Formula, System, Functional, Result
first intermediate in the aqueous cleavage of the Si-H bond of SiH(CH3)2-H (a cluster model of hydrogen-rich SiC or SiCO) by OH⁻, "3 further explicit waters, etchant at 1 mol/L, associative path; at this point: adduct", ωB97M-V/SMD//B3LYP-D4, Wiberg bond index of the Si–H bond to the leaving group 0.76; IAO partial charge of the central Si 1.06 e; IAO-derived partial atomic charge on the H being displaced -0.33 e; bond order (Wiberg) of the new Si–O linkage 0.31
first transition state in the aqueous oxidation of the Si-H bond of SiH2(CH3)-H (a cluster model of hydrogen-rich SiC or SiCO) by HO2⁻, "3 further explicit waters, etchant at 1 mol/L, multistep oxidation; at this point: Si-O forms", ωB97M-V/SMD//B3LYP-D4, Wiberg bond index of the Si–H bond to the leaving group 0.85; IAO partial charge of the central Si 0.82 e; IAO-derived partial atomic charge on the H being displaced -0.24 e; Wiberg index for the partially formed Si-O bond 0.16
intermediate in the aqueous cleavage of the Si-H bond of SiH2(OH)-H by water, "3 further explicit waters, in pure water, associative path; at this point: adduct", ωB97M-V/SMD//B3LYP-D4, Wiberg bond index of the Si–H bond to the leaving group 0.87; IAO partial charge of the central Si 1.02 e; IAO-derived partial atomic charge on the H being displaced -0.24 e
the transition state in the aqueous cleavage of the Si-H bond of SiH3-H by HF with H3O⁺, "3 further explicit waters, etchant at 1 mol/L, its parts already together, direct path with no adduct; at this point: Si-F forms, Si-H breaks and 3 H transfers", ωB97M-V/SMD//B3LYP-D4, Wiberg bond index of the Si–H bond to the leaving group 0.55; IAO partial charge of the central Si 0.82 e; IAO-derived partial atomic charge on the H being displaced -0.28 e; Wiberg index for the partially formed Si-F bond 0.36
first transition state in the aqueous cleavage of the Si-H bond of Si(SiH3)2(OH)-H (a cluster model of silicon) by water (helped by NH3), "3 further explicit waters, etchant at 1 mol/L, associative path; at this point: Si-O forms and H transfer", ωB97M-V/SMD//B3LYP-D4, Wiberg bond index of the Si–H bond to the leaving group 0.92; IAO partial charge of the central Si 0.67 e; IAO-derived partial atomic charge on the H being displaced -0.14 e; Wiberg index for the partially formed Si-O bond 0.20
the first intermediate in the aqueous cleavage of the Si-H bond of SiH2(NH2)-H (a cluster model of hydrogen-rich nitride or polysilazane) by F⁻, "3 further explicit waters, etchant at 1 mol/L, associative path; at this point: adduct", ωB97M-V/SMD//B3LYP-D4, Wiberg bond index of the Si–H bond to the leaving group 0.88; IAO partial charge of the central Si 0.98 e; IAO-derived partial atomic charge on the H being displaced -0.22 e; bond order (Wiberg) of the new Si–F linkage 0.26
second transition state in the aqueous cleavage of the Si-H bond of Si(OH)3-H by HF2⁻ with NH4⁺, "3 further explicit waters, etchant at 1 mol/L, its parts already together, associative path; at this point: Si-H breaks and H transfer", ωB97M-V/SMD//B3LYP-D4, Wiberg bond index of the Si–H bond to the leaving group 0.31; IAO partial charge of the central Si 1.86 e; IAO-derived partial atomic charge on the H being displaced -0.28 e
the first transition state in the aqueous oxidation of the Si-H bond of SiH(SiH3)2-H (a cluster model of silicon) by HO2⁻, "no further explicit waters, etchant at 1 mol/L, multistep oxidation; at this point: Si-O forms", ωB97M-V/SMD//B3LYP-D4, Wiberg bond index of the Si–H bond to the leaving group 0.95; IAO partial charge of the central Si 0.26 e; IAO-derived partial atomic charge on the H being displaced -0.13 e; Wiberg index for the partially formed Si-O bond 0.10
second transition state in the aqueous oxidation of the Si-H bond of Si(SiH3)3-H (a cluster model of silicon) by H2O2, "4 further explicit waters, etchant at 1 mol/L, multistep oxidation; at this point: H-O forms, Si-H breaks and O-O breaks", ωB97M-V/SMD//B3LYP-D4, Wiberg bond index of the Si–H bond to the leaving group 0.70; IAO partial charge of the central Si 0.32 e; IAO-derived partial atomic charge on the H being displaced -0.10 e
the intermediate in the aqueous oxidation of the Si-H bond of SiF3-H by H2O2 with HCl, "3 further explicit waters, etchant at 1 mol/L, its parts already together, multistep oxidation; at this point: adduct", ωB97M-V/SMD//B3LYP-D4, Wiberg bond index of the Si–H bond to the leaving group 0.81; IAO partial charge of the central Si 1.78 e; IAO-derived partial atomic charge on the H being displaced -0.24 e; bond order (Wiberg) of the new Si–O linkage 0.49
first transition state in the aqueous cleavage of the Si-H bond of SiH2(CH3)-H (a cluster model of hydrogen-rich SiC or SiCO) by F⁻, "3 further explicit waters, etchant at 1 mol/L, associative path; at this point: Si-F forms", ωB97M-V/SMD//B3LYP-D4, Wiberg bond index of the Si–H bond to the leaving group 0.90; IAO partial charge of the central Si 0.86 e; IAO-derived partial atomic charge on the H being displaced -0.20 e; Wiberg index for the partially formed Si-F bond 0.17
intermediate in the aqueous cleavage of the Si-H bond of Si(SiH3)(OH)2-H (a cluster model of silicon) by water (helped by NH3), "3 further explicit waters, etchant at 1 mol/L, associative path; at this point: adduct", ωB97M-V/SMD//B3LYP-D4, Wiberg bond index of the Si–H bond to the leaving group 0.84; IAO partial charge of the central Si 1.24 e; IAO-derived partial atomic charge on the H being displaced -0.24 e
intermediate in the aqueous oxidation of the Si-H bond of Si(SiH3)(OH)2-H (a cluster model of silicon) by H2O2 with HCl, "3 further explicit waters, etchant at 1 mol/L, its parts already together, multistep oxidation; at this point: adduct", ωB97M-V/SMD//B3LYP-D4, Wiberg bond index of the Si–H bond to the leaving group 0.88; IAO partial charge of the central Si 1.18 e; IAO-derived partial atomic charge on the H being displaced -0.18 e
intermediate in the aqueous cleavage of the Si-H bond of Si(GeH3)3-H (a cluster model of SiGe) by water (helped by NH3), "3 further explicit waters, etchant at 1 mol/L, associative path; at this point: adduct", ωB97M-V/SMD//B3LYP-D4, Wiberg bond index of the Si–H bond to the leaving group 0.89; IAO partial charge of the central Si 0.51 e; IAO-derived partial atomic charge on the H being displaced -0.15 e; bond order (Wiberg) of the new Si–O linkage 0.42